[ωB97M-V//ωB97X-D3(BJ)] the gas-phase reaction MoOF4 + Si(NH2)(OSiH3)3 → MoO(NH2)F3 + SiF(OSiH3)3, second reactant: a molecular model of an amino group on oxide; surface modeled: silicon oxynitride (remark: not checked against measurements): ΔrH(298 K) = -31.5 kJ mol⁻¹, reaction Gibbs energy ΔrG at 100 °C and 1 bar = -33.1 kJ mol⁻¹, reaction Gibbs energy ΔrG at 200 °C and 1 bar = -33.2 kJ mol⁻¹, reaction Gibbs energy ΔrG at 300 °C and 1 bar = -33.4 kJ mol⁻¹, reaction Gibbs energy ΔrG at 400 °C and 1 bar = -33.4 kJ mol⁻¹
[CCSD(T)//ωB97X-D3(BJ)] ligand-exchange pathway from SiH3N(CH3)2 + BCl3 to SiH2ClN(CH3)2 + BHCl2 in the gas phase (remark: not checked against measurements): ΔrH(298 K) = -41.8 kJ mol⁻¹
[PBE0-D3(BJ)//ωB97X-D3(BJ)] ligand-exchange pathway from BCl3 + SiH3N(CH3)2 to BCl2N(CH3)2 + SiH3Cl in the gas phase (remark: not checked against measurements): ΔrH(298 K) = -107.6 kJ mol⁻¹
[ωB97M-V//PBE0-D3(BJ) in PySCF] gas-phase reaction AlH(CH3)Cl → AlCl + CH4 (remark: not checked against measurements): ΔrH(298 K) = 53.6 kJ mol⁻¹
[PBE0-D3(BJ)] the gas-phase reaction Al(C2H5)2Br → Al(C2H5)(CH2)Br + CH3 (remark: not checked against measurements): ΔrH(298 K) = 340.6 kJ mol⁻¹, reaction entropy change, ΔSr, at 298 K and 1 bar = 171 J/(mol K)
[PBE0-D3(BJ)//ωB97X-D3(BJ)] gas-phase reaction Si(CH3)3(NHSi(CH3)3) + cyclo[OSiH2OSiH2OSiH2OSiH2] → Si(CH3)3(NHSiH2OSiH2OSiH2OSiH2OSi(CH3)3), second reactant: a molecular model of a siloxane ring of four Si; surface modeled: silica (remark: not checked against measurements): ΔrH(298 K) = -46.2 kJ mol⁻¹
[r2SCAN-D4//ωB97X-D3(BJ)] gas-phase reaction HfCl4 + Si(NH2)4 → Hf(NH2)Cl3 + SiCl(NH2)3, second reactant: a molecular model of an amino group; surface modeled: silicon nitride (remark: not checked against measurements; the pair has a much lower bound form, so the molecule may stay on the site instead): ΔrH(298 K) = 35.3 kJ mol⁻¹
[PBE0-D3(BJ)] gas-phase reaction SiHBr3 → SiHBr2 + Br (remark: not checked against measurements): ΔrH(298 K) = 368.0 kJ mol⁻¹, reaction entropy change, ΔSr, at 298 K and 1 bar = 147 J/(mol K)
[r2SCAN+rVV10//PBE0-D3(BJ)] the gas-phase reaction Rh(CH2CHCH2)3 → RhH(CH2CHCH2)2 + CH2CCH2 (remark: not checked against measurements): ΔrH(298 K) = 189.7 kJ mol⁻¹
[PBE0-D3(BJ)] gas-phase reaction AlH2Me → AlH + CH4 (remark: not checked against measurements): ΔH_rxn at 298 K = 115.6 kJ mol⁻¹, ΔS(298 K, 1 bar) for the reaction = 111 J/(mol K)
[PBE0-D3(BJ)] gas-phase reaction TeHF → Te + HF (remark: not checked against measurements; spin-orbit coupling is treated only roughly): ΔH_rxn at 298 K = 45.0 kJ mol⁻¹, ΔS(298 K, 1 bar) for the reaction = 95 J/(mol K)
[CCSD(T)//PBE0-D3(BJ)] gas-phase reaction Ti(nPr)4 → TiH(nPr)3 + propene (remark: not checked against measurements): ΔH_rxn at 298 K = 122.2 kJ mol⁻¹
[PW6B95-D3(BJ)//ωB97X-D3(BJ)] the gas-phase silylation Zn(C2H5)2 + SiHCl3 → Zn(SiCl3)(C2H5) + C2H6 (remark: not checked against measurements): ΔrH(298 K) = -64.7 kJ mol⁻¹
[optB88-vdW//PBE0-D3(BJ)] gas-phase reaction Al(acac)(CH3)2 → Al(CH3)2 + acac, acac: acetylacetonate (remark: not checked against measurements): ΔrH(298 K) = 553.2 kJ mol⁻¹
[PBE0-D3(BJ)] gas-phase reaction SiH3N(C(CH3)(NCH3))(CH3) → SiHN(C(CH3)(NCH3))(CH3) + H2 (remark: not checked against measurements): ΔrH(298 K) = 116.7 kJ mol⁻¹, reaction entropy change, ΔSr, at 298 K and 1 bar = 124 J/(mol K)
[ωB97M-V//ωB97X-D3(BJ)] the gas-phase reaction Si(OCH3)3(CH2CH2CH3) + Si(OH)(OSiH3)3 → Si(OCH3)2(CH2CH2CH3)(OSi(OSiH3)3) + CH3OH, second reactant: a molecular model of a lone silanol; surface modeled: silica (remark: not checked against measurements): ΔrH(298 K) = -39.8 kJ mol⁻¹, reaction Gibbs energy ΔrG at 100 °C and 1 bar = -17.0 kJ mol⁻¹, reaction Gibbs energy ΔrG at 200 °C and 1 bar = -11.4 kJ mol⁻¹, reaction Gibbs energy ΔrG at 300 °C and 1 bar = -5.8 kJ mol⁻¹, reaction Gibbs energy ΔrG at 400 °C and 1 bar = -0.2 kJ mol⁻¹
[PBE0-D3(BJ)//ωB97X-D3(BJ)] ligand-exchange pathway from WCl5 + SiH2Cl2 to WHCl4 + SiHCl3 in the gas phase (remark: not checked against measurements; strong spin-orbit coupling is left out): ΔrH(298 K) = -8.9 kJ mol⁻¹
[CCSD(T)//ωB97X-D3(BJ)] gas-phase silylation Al(CH3CH(CH3)O)(CH3)2 + Si2H6 → Al(SiH3)(CH3)2 + SiH3OCH(CH3)2 (remark: not checked against measurements): ΔrH(298 K) = 55.1 kJ mol⁻¹
[PBE0-D3(BJ)] gas-phase reaction Ge2H6 + NH3 → GeH3(NH2) + GeH4 (remark: not checked against measurements): ΔH_rxn at 298 K = 40.3 kJ mol⁻¹, ΔS(298 K, 1 bar) for the reaction = 1 J/(mol K)
[PBE0-D3(BJ)//ωB97X-D3(BJ)] gas-phase insertion reaction of SiH2 with ZrCl4 giving Zr(SiH2Cl)Cl3 (remark: the same calculation in ωB97M-V missed its lab check on transition metals' reaction enthalpies; the bond is only partly broken in the product): ΔrH(298 K) = -147.2 kJ mol⁻¹
[CCSD(T)//PBE0-D3(BJ)] the gas-phase reaction GaCl2(NEt2) → GaHCl2 + EtN=CHMe (remark: not checked against measurements): ΔH_rxn at 298 K = 115.9 kJ mol⁻¹
[RPBE//PBE0-D3(BJ)] gas-phase reaction Zr(CH3)2Cp2 → Zr(CH3)Cp2 + CH3 (remark: not checked against measurements): ΔrH(298 K) = 217.0 kJ mol⁻¹
[r2SCAN-D4//PBE0-D3(BJ)] gas-phase reaction In(NHtBu)3 → In(NH2)(NHtBu)2 + Me2C=CH2 (remark: not checked against measurements): ΔH_rxn at 298 K = 62.2 kJ mol⁻¹
[PBE0-D3(BJ)//ωB97X-D3(BJ)] gas-phase conversion of RhCl3 to Rh(CH3O)Cl2 via protonolysis by CH3OH with release of HCl (remark: the same calculation in ωB97M-V missed its lab check on transition metals' reaction enthalpies; a ground state's spin is unsure): ΔrH(298 K) = 14.0 kJ mol⁻¹